DFT results

compound & symmetry & system & experimental value & method & remark & result \\
\hline
MgCd4Zn3S8 & P3m1 & +1.6% uniaxial strain along [0001], other dimensions held & - & MACE-MPA-0 (machine-learned potential) & - & strain energy E$_{s}$ 1.945 meV/atom; applied uniaxial stress (σ > 0 for tension) 1.642 GPa \\
Ca$_{2}$OsBiO$_{6}$ & R$\bar{3}$, #148 & under biaxial strain of -1% in the (0001) plane & - & optB88-vdW & - & highest spin moment of any atom 1.790 Bohr magnetons \\
CaSe2 & Pna21 & - & - & DFT (r2SCAN) & - & hole eff. mass (directional harmonic avg.) 0.455 m_0 \\
GaAs5Se6Te3 & P3m1 & +3% biaxial strain in the (0001) plane, other dimensions held & - & HSE06+D3(BJ) & - & theoretical minimum direct energy gap 0.782 eV \\
eta-Mn$_{3}$N$_{2}$ & - & NM calculation & - & OFR2 & doubtful: it includes the strain energy of another functional's geometry & energy relative to the FM-initialized state 337.1 meV per Mn atom \\
CdGaSbS & R3m, #160 & - & - & SevenNet-l3i5+D3(BJ) (machine-learned potential) & - & ΔH$_{f}$ -0.38 eV per atom \\
BaMnAl6 & P4/mmm & - & - & hybrid DFT (HSE06) & doubtful: it relaxed to a cell whose proportions differ from the given one's by over 8% & volume 21.7 Å³/atom \\
Ga$_{2}$AlNSb$_{2}$ & P3m1, #156 & - & - & SevenNet-0 (machine-learned potential) & without LO-TO splitting & ω$_{max}$(Γ) 635 cm⁻¹ \\
ZnGaAlSe$_{3}$Te & P1, #1 & - & - & DD-r²SCANH & - & theoretical minimum direct energy gap 2.770 eV \\
Pd$_{9}$Ni$_{2}$Au & P4/mmm, #123 & - & - & DFT-PBEsol & - & N(E) within ~0.4 eV of E$_{F}$ 1.496 states/eV per atom; spin polarization near E$_{F}$ -32.28 %; highest spin moment of any atom 0.827 Bohr magnetons \\
TiAu$_{6}$Al$_{6}$ & Immm, #71 & - & - & PET-OMat-S (machine-learned potential) & - & volume 17.8 Å³/atom \\
Cd$_{6}$S$_{2}$Se$_{3}$Te & Pm, #6 & +1.6% uniaxial deformation along [001] & - & DFT-PBEsol & - & volume 28.1 Å³/atom \\
NpPd$_{2}$Si$_{2}$ & I4/mmm, #139 & under biaxial strain of +3.6% in the (110) plane & - & hybrid DFT (HSE06) & not the ground state & N(E) within ~0.2 eV of E$_{F}$ 0.463 states/eV per atom; spin polarization near E$_{F}$ 10.61 %; strain energy E$_{s}$ 23.41 meV/atom; mean biaxial stress (tension positive) 6.106 GPa \\
Kr & P6$_{3}$/mmc, #194 & - & Kr (solid, Fm-3m): refractive index 1.367 (at 589 nm, 67 K) & QSGW & - & lowest photon energy hν with α ≥ 10 μm⁻¹ 12.74 eV; R(589 nm) 2.244 %; optical constant n at 589 nm 1.352; extinction coefficient at 589 nm 0.000; optical constant n at 193 nm 1.392; extinction coefficient at 193 nm 0.000 \\
Al12 Nb1 Ti1 W2 & #47 & +1.5% uniaxial strain along [100] & - & hybrid DFT (HSE06) & - & theoretical band-gap energy 0.00 eV \\
FePdS$_{2}$ & P$\bar{6}$m2, #187 & - & - & DFT-PBEsol & - & volume 14.7 Å³/atom \\
Ti$_{2}$InGa & P4/mmm, #123 & - & - & DFT (LDA) & - & N(E) within ~0.2 eV of E$_{F}$ 0.754 states/eV per atom; average band velocity magnitude at E$_{F}$ 3.290 10⁵ m/s \\
A15 V$_{3}$Au & Pm$\bar{3}$n, #223 & -1% uniaxial deformation along [110] & - & BLYP & - & N(E) within ~0.2 eV of E$_{F}$ 1.776 states/eV per atom \\
TeP2O6F2 & P-3 & - & - & DFT (LDA) & - & theoretical band-gap energy 3.88 eV \\
YPo & P6$_{3}$/mmc, #194 & - & - & DFT-PBEsol & - & elastic tensor component C$_{33}$ 94.06 GPa; elastic tensor component C$_{44}$ 33.68 GPa; Poisson's ratio (Hill) 0.312; v$_{L}$ (polycrystal) 3.366 km/s; aggregate shear-wave velocity V$_{S}$ 1.761 km/s; elastic Debye temperature θ$_{D}$ 187.4 K \\
Nb$_{5}$Te$_{2}$ & I4/mmm, #139 & - & - & rev-vdW-DF2 & - & volume 20.9 Å³/atom \\
KRhGeS$_{4}$ & Imma, #74 & fixed AgRhGeS$_{4}$ cell & - & DFT-PBEsol & - & lowest photon energy hν with α ≥ 10 μm⁻¹ 1.837 eV; R(589 nm) 37.73 %; optical constant n at 589 nm 3.938; extinction coefficient at 589 nm 0.956; optical constant n at 193 nm 2.162; extinction coefficient at 193 nm 1.830 \\
CdCl2-type CoCl$_{2}$ & - & - & ordered moment 3.15 μB (for Co, 4.2 K) & DFT (LDA) & - & highest spin moment of any atom 2.378 Bohr magnetons \\
Mo$_{2}$Co$_{5}$Ir & Amm2, #38 & - & - & hybrid DFT (HSE06) & - & N(E) within ~0.2 eV of E$_{F}$ 0.444 states/eV per atom; spin polarization near E$_{F}$ 11.99 %; highest spin moment of any atom 1.743 Bohr magnetons \\
IrAl2BiO8 & Cmmm & - & - & hybrid DFT (HSE06) & - & highest spin moment of any atom 1.187 Bohr magnetons \\
Bi5As4Te & Immm & - & - & BEEF-vdW & - & N(E) within ~0.2 eV of E$_{F}$ 0.391 states/eV per atom \\
Sc$_{4}$SSe$_{5}$ & C2/m, #12 & +2.4% uniaxial deformation along [100] & - & PET-OMAD-S (machine-learned potential) & - & volume 23.0 Å³/atom \\
Pt$_{3}$AgRu$_{4}$ & P2/m, #10 & fixed Pt$_{3}$AgCu$_{4}$ cell & - & DFT-PBEsol & - & avg. NN distance r$_{NN}$ 2.615 Å; mean bond length between the Ru site and its 12 nearest neighbours 2.660 Å \\
TaRhCoPt & Pmmm & - & - & DFT (r2SCAN) & - & ΔH$_{f}$ -0.55 eV per atom \\
VSn$_{3}$Se$_{8}$ & P$\bar{3}$m1, #164 & biaxially strained by -2.25% in the (0001) plane, cell otherwise fixed & - & HSE06+D3(BJ) & - & highest spin moment of any atom 1.440 Bohr magnetons \\
ZrMo2O8 & P-3m1 & +2% uniaxial strain along [11-20] & - & rev-vdW-DF2 & doubtful: a reported test of magnetic order or of stability may not show what is said of it & strain energy E$_{s}$ 0.137 meV/atom \\
MgHgTe$_{2}$ & Pmn2$_{1}$, #31 & under uniaxial strain of +1.5% in the [010] direction, other dimensions fixed & - & rev-vdW-DF2 & - & theoretical minimum direct energy gap 0.443 eV \\